bare Ir(111), ordered monolayer of C6H6O (R-OH → RO* + ½ H2, R = phenyl), 4.49 molecules per nm², 2 per cell
functional: rev-vdW-DF2
remark: this kind of calculation missed its lab check
SAM thickness (uncoated surface's top atom to molecules' top atom, H atoms excluded): 5.0 Å

bare wurtzite ZnO(10-10), ordered monolayer of the carboxylic acid C12H24O2 (R-COOH → RCOO* + H*, R = undecyl, H* on a surface anion), 3.98 molecules per nm², 2 per cell
functional: rev-vdW-DF2
remark: this kind of calculation missed its lab check
SAM thickness (uncoated surface's top atom to molecules' top atom, H atoms excluded): 12.6 Å

clean Ag(111) single-crystal surface, ordered monolayer of the amine C12H27N (R-NH2 → RNH2*, R = dodecyl), 4.63 molecules per nm², 1 per cell
functional: rev-vdW-DF2
remark: this kind of calculation missed its lab check
SAM thickness (uncoated surface's top atom to molecules' top atom, H atoms excluded): 14.8 Å

Si(110), with one H on each top Si atom, ordered monolayer of the alkyne C14H26 (Si-H* + R-C≡CH → Si-CH=CHR*, R = dodecyl), 4.79 molecules per nm², 2 per cell
functional: rev-vdW-DF2
remark: this kind of calculation missed its lab check
SAM thickness (uncoated surface's top atom to molecules' top atom, H atoms excluded): 15.5 Å